Simulation summary

Compound  Case  Method  Remark  Zr 3d5/2 relative binding energy (substrate line set to zero) [eV]  Zr 3d5/2 XPS shift due to initial-state effects, measured from the substrate's own peak [eV]  Relaxation contribution to the Zr 3d5/2 chemical shift with respect to the substrate peak [eV]
hydroxylated (-111) surface of monoclinic ZrO₂ with 4.5 bridging OH groups per nm²  surface Zr atom (bonded to 6 O, and to S of the adsorbate; 1.2 Å below the adsorbate-free surface's top heavy atom) beside reacted HexSH (split into C6H13S (on Zr) and H (on O)), coverage 0.75 × 10¹⁴ cm⁻²  r2SCAN ΔSCF on r2SCAN+rVV10 geometries  its lab check passed, but had no case like this; other products may be lower; less sure for a transition metal in a compound  -0.07  0.04  -0.11